Compound	System	Theory	Remark	Result
bare Ru(0001)	reaction HfCpCl3 → Hf(C5H5)Cl2* + Cl* (HfCpCl3 = trichloro(cyclopentadienyl)hafnium) at a full inhibitor layer of bis(dimethylamino)dimethylsilane (bound by SiMe2(NMe2)2 → SiC6H17N2* + ½ H2; 1.9 per nm²), 1.57 nm² cell, gas at 10 Pa	transition-state theory on r2SCAN+rVV10	not checked against measurements; from a constrained structure, not a true saddle; the inhibitors move aside, over an unknown barrier; the top may be a constrained point on the way into the layer; with estimated vibrations	lg(r_net / s⁻¹) per site, competing pathways excluded, T = 150 °C -7.1; lg(r_net / s⁻¹) per site, competing pathways excluded, T = 250 °C -6.0; lg(r_net / s⁻¹) per site, competing pathways excluded, T = 350 °C -5.5
bare Cu(111)	reaction RuCpEt(CO)2 → Ru(C5H5)(CO)2* + Et* (RuCpEt(CO)2 = dicarbonyl(cyclopentadienyl)(ethyl)ruthenium), 0.88 nm² cell, gas at 10 Pa	transition-state theory on r2SCAN+rVV10	this method missed its lab check on sticking probabilities; a lower path may exist; the saddle may be that of another motion; with estimated vibrations	lg(r_net / s⁻¹) per site, competing pathways excluded, T = 150 °C -3.1; lg(r_net / s⁻¹) per site, competing pathways excluded, T = 250 °C -2.8; lg(r_net / s⁻¹) per site, competing pathways excluded, T = 350 °C -2.6; lg(r_net / s⁻¹) per site, competing pathways excluded, T = 450 °C -2.6
amorphous SiO2 with 4.1×10¹⁴ OH/cm²	reaction O-[C4H12NSi]* + WCl5 → O-WCl4* + [C4H12NSi]Cl at a full inhibitor layer of bis(dimethylamino)dimethylsilane (bound by SiMe2(NMe2)2 + H* → SiC4H12N* + C2H7N; 2.1 per nm²), less one molecule per cell,, at a gas pressure of 10 Pa, in a 1.45 nm² simulation cell	transition-state theory on rev-vdW-DF2//r2SCAN+rVV10	not checked against measurements; one patch of a glass that a learned potential made; the reference layer relaxed to a lower form; the slab has a lower form; with estimated vibrations	lg(r_net / s⁻¹) per site, competing pathways excluded, T = 250 °C -14.2; lg(r_net / s⁻¹) per site, competing pathways excluded, T = 400 °C -11.2; lg(r_net / s⁻¹) per site, competing pathways excluded, T = 550 °C -9.3
β-Si3N4(0001) with 6.0 × 10¹⁴ cm⁻² OH and 6.0 × 10¹⁴ cm⁻² NH	reaction O-H* + Ru(PhEt)(Et-chd) → O-Ru(PhEt)(Et-chd·H)* (Ru(PhEt)(Et-chd) = (1-ethyl-1,4-cyclohexadiene)(ethylbenzene)ruthenium), at a gas pressure of 10 Pa, in a 1.50 nm² simulation cell	transition-state theory on r2SCAN+rVV10	this method missed its lab check on sticking probabilities; a lower path may exist; the product can fall back, so it assumes a further step that takes 1 s; the slab has a lower form	lg(r_net / s⁻¹) per site, competing pathways excluded, T = 150 °C -12.9; lg(r_net / s⁻¹) per site, competing pathways excluded, T = 250 °C -13.5; lg(r_net / s⁻¹) per site, competing pathways excluded, T = 350 °C -13.9; lg(r_net / s⁻¹) per site, competing pathways excluded, T = 450 °C -14.2
TiN(111) covered by a complete O layer continuing the N sublattice, with H on one third of the O atoms	reaction O-H* + butanal → O-(butanal·H)*, at a gas pressure of 10 Pa, in a 0.93 nm² simulation cell	transition-state theory on r2SCAN+rVV10	this method missed its lab check on sticking probabilities; the product can fall back, so it assumes a further step that takes 1 s	lg(r_net / s⁻¹) per site, competing pathways excluded, T = 150 °C -6.1; lg(r_net / s⁻¹) per site, competing pathways excluded, T = 250 °C -7.8; lg(r_net / s⁻¹) per site, competing pathways excluded, T = 350 °C -9.0; lg(r_net / s⁻¹) per site, competing pathways excluded, T = 450 °C -9.8
amorphous Al2O3 with 7.2×10¹⁴ OH/cm²	reaction [C6H6N]* + Mo(C6H6)2 → [C6H6N]Mo(C6H6)* + C6H6 at a full inhibitor layer of aniline (bound by aniline + OH* → C6H6N* + H2O; 4.5 per nm²), at a gas pressure of 10 Pa, in a 1.11 nm² simulation cell	transition-state theory on rev-vdW-DF2//r2SCAN+rVV10	not checked against measurements; a higher saddle may lie on the way; a structure isn't fully relaxed; from a constrained structure, not a true saddle; one patch of a glass that a learned potential made; the slab has a lower form; with estimated vibrations	lg(r_net / s⁻¹) per site, competing pathways excluded, T = 150 °C -60.1; lg(r_net / s⁻¹) per site, competing pathways excluded, T = 250 °C -48.4; lg(r_net / s⁻¹) per site, competing pathways excluded, T = 350 °C -40.5
pristine W(110)	reaction TaCl5 → TaCl4* + Cl* at a full inhibitor layer of butanethiol (bound by BuSH → C4H9* + S* + ½ H2; 2.7 per nm²), less one molecule per cell,, at a gas pressure of 10 Pa, in a 1.48 nm² simulation cell	transition-state theory on r2SCAN+rVV10	not checked against measurements; an unconfirmed saddle; the inhibitors move aside, over an unknown barrier; the product can fall back, so it assumes a further step that takes 1 s; with estimated vibrations	lg(r_net / s⁻¹) per site, competing pathways excluded, T = 250 °C -2.4; lg(r_net / s⁻¹) per site, competing pathways excluded, T = 400 °C -1.9; lg(r_net / s⁻¹) per site, competing pathways excluded, T = 550 °C -1.5
amorphous HfO2 with 6.7×10¹⁴ OH/cm²	reaction HfI4 → HfI3* + I*, at a gas pressure of 10 Pa, in a 1.19 nm² simulation cell	transition-state theory on optB88-vdW//r2SCAN+rVV10	r2SCAN+rVV10 missed its lab check on sticking probabilities; one patch of a glass that a learned potential made; the product can fall back, so it assumes a further step that takes 1 s	lg(r_net / s⁻¹) per site, competing pathways excluded, T = 150 °C -4.7; lg(r_net / s⁻¹) per site, competing pathways excluded, T = 250 °C -3.9; lg(r_net / s⁻¹) per site, competing pathways excluded, T = 350 °C -3.4; lg(r_net / s⁻¹) per site, competing pathways excluded, T = 450 °C -3.0